Simulation summary

As2 Cs1 Mn1 Na1 O6 (P2₁/c, no. 14) by r²SCAN+U -> maximum local moment m_max 4.07 Bohr magnetons, μ_0M 0.00 T, energy of the lowest non-ferromagnetic order relative to the ferromagnetic state -2 meV per magnetic atom
KI3 (Cmcm) by r²SCAN+rVV10 -> calculated band gap E_g 1.34 eV
Ca1 Cr1 O6 Te1 (P3̄1c, no. 163) by r²SCAN -> K_0 113 GPa
Na4Cu6Mg2As4SeS12 (I-42m), (110) surface by r²SCAN -> surface formation energy 0.34 J m-2